Compound	Space group	Functional	First-stage gravimetric Mg uptake capacity [%]
UNiAs₂	No. 129	r²SCAN	4.1
La₈PtGe₅	No. 82	r²SCAN	1.1